Calculated properties

Task: estimate the r²SCAN molecular dynamics result for a recoil event initiated on the arsenic sublattice of aluminum arsenide (F-43m, #216) (144-atom simulation box at 0 K, one trajectory at recoil energy 29.7 eV, 4 bonded Al neighbours, knock-on along [-0.2 -1 -0.57] at 29° to the direction towards one of them, Al atom 2.1 Å forward along the recoil axis and 1.2 Å off it).
Answer: excess potential energy over the defect-free crystal at t = 59.87 fs 15.55 eV, excess potential energy over the defect-free crystal at t = 88.84 fs 19.44 eV, excess potential energy over the defect-free crystal at t = 135.83 fs 23.29 eV, excess potential energy over the defect-free crystal at t = 201.09 fs 21.94 eV, excess potential energy over the defect-free crystal at t = 303.67 fs 19.85 eV and excess potential energy over the defect-free crystal at t = 452.09 fs 18.01 eV

Task: estimate the rev-vdW-DF2//r²SCAN+rVV10 result for the reaction O-H* + InMe2(dmp) → O-InMe(dmp)* + CH4 (first ligand exchange; dmp = 3-dimethylaminopropyl) on (101) surface of α-cristobalite SiO2 with 4.9 Q³ silanols per nm² (in-plane supercell area of 1.63 nm²) (remark: r2SCAN+rVV10 missed its lab check on barriers; includes a rearrangement after desorption).
Answer: overall ΔE‡ including the desorption step (greatest rise from any state to any that follows it) 0.55 eV

Task: estimate the HSE06 on r²SCAN geometries result for an O atom (bonded to 1 Ga and 2 Zn at 1.86 to 1.93 Å) in gallium zinc oxide (amorphous, 2 Ga per 1 Zn) (defect-free, melt-quenched sample 3) (remark: such values missed their lab check; a learned potential made the glass).
Answer: ¹⁷O NMR quadrupolar coupling parameter C_Q 4.34 MHz

Q: What does DD-PBE0 + transition-state theory with r²SCAN prefactors give for interstitial H in amorphous Ga-Sn oxide (Ga:Sn = 1:1) (mean over sites) (remark: a learned potential made the glass; not checked against measurements)?
A: The log10 proton-transfer rate constant (s⁻¹) at 100 °C, O–H···O → O···H–O, lowest-barrier hop, q = +1 is 5.0, the log10 proton-transfer rate constant (s⁻¹) at 250 °C, O–H···O → O···H–O, lowest-barrier hop, q = +1 is 7.2 and the log10 proton-transfer rate constant (s⁻¹) at 400 °C, O–H···O → O···H–O, lowest-barrier hop, q = +1 is 8.5.

Task: estimate the DFT (r2SCAN) result for a defect pair of a Sc substitutional on Hf and a W substitutional on Hf in baddeleyite-type hafnium oxide (charge +1, atom: W with 7 O at 1.86 to 2.21 Å, part of the defect).
Answer: ground-state Bader charge of W 3.04 e

Q: What does rev-vdW-DF2 give for I adatom on Ru(0001) precovered with 2.0 CH2CHCHCH2 per nm² (in-plane cell area 1.02 nm²)?
A: The net atoms-in-molecules (AIM) charge of the adsorbate is -0.23 e, the work function shift upon adsorption is -0.03 eV and the highest harmonic wavenumber of the adsorbate is 119 cm^-1.

Q: What does rev-vdW-DF2 give for the reaction Al(C2H5)3* → Al(C2H5)2* + C2H5* on Al-terminated RuAl(100) precovered with 1.9 chd per nm² (1.61 nm² cell, chd: 1,3-cyclohexadiene) (remark: this method missed its lab check on clean surfaces' barriers; the barrier may be too high, as the path starts above the reactants' lowest state)?
A: The transition-state energy relative to the adsorbed reactant is 1.00 eV and the E_a,app (from the gas-phase reactant) is -0.69 eV.

Q: What does r²SCAN ΔSCF on r²SCAN+rVV10 geometries give for a C atom (in C16H41HfN4; bonded to 3 H and C; one of 8 alike) of reacted Hf(NEt2)4 (turned into C16H41HfN4 (with H from the slab, on O)) on Si(100)-(2×1):H,OH with one of each on every dimer and all OH along the same edge of the row (surface coverage 0.42 nm⁻²) (remark: its lab check passed, but had no case like this; the surface is metastable, as it has a lower form; other products may be lower)?
A: The C 1s BE (vs. E_vac of the adsorbate-free surface, one-point calibration to experiment) is 289.56 eV.

Task: estimate the DD-r²SCAN result for a defect pair of a Fe substitutional on Ga and a Zn substitutional on Ga in gallium nitride (minimum-energy configuration at every charge state) (remark: not checked against measurements).
Answer: minimum principal component of the elastic dipole tensor for q = 0 (positive = expansive) -1.2 eV, intermediate eigenvalue of the elastic dipole tensor in charge state 0 (positive for lattice expansion) 4.3 eV and highest principal component of the elastic dipole tensor, P_max (charge state 0, positive for expansion of the host) 4.8 eV

Task: estimate the r²SCAN+rVV10 result for tetragonal P42/nmc ZrO2 with V substituting 3.12% of the cation sites and N substituting 1.56% of the anion sites (fully relaxed Zr31VO63N supercell, one special quasi-random structure) (remark: not checked against measurements).
Answer: B_VRH 191 GPa and shear modulus (Voigt–Reuss–Hill average) 68 GPa

Task: estimate the HSE06 on r²SCAN geometries result for an In atom (bonded to 5 O; 3.07 Å from the defect) at an O vacancy with one H 2.1 Å away (charge -1; as H on metal; the missing O was bonded to 2 Ga and 1 Zn; the metals nearest to the vacant site are Ga at 1.4 Å, Ga at 1.4 Å, Zn at 2.1 Å, In at 3.1 Å and Zn at 3.1 Å) in amorphous In-Ga-Zn-O (In:Ga:Zn = 1:1:2) (remark: such values missed their lab check, which had only other elements; a learned potential made the glass; metals trap two of the electrons, and in HSE06 such forms are almost never as stable as charge +1).
Answer: ¹¹⁵In C_Q -341 MHz

Task: estimate the hybrid DFT (HSE06) result for a defect pair of a Ge substitutional on Si and a Ge substitutional on Si in beta-silicon nitride (net magnetization 0 μB (q = 0), 1 μB (q = -1)) (remark: one charge is never the lowest (negative U); the pair isn't bound at some charges).
Answer: mass-weighted atomic displacement between the relaxed 0 and -1 charge states 2.72 amu^½ Å and largest single-atom relaxation between charge states 0 and -1 0.25 Å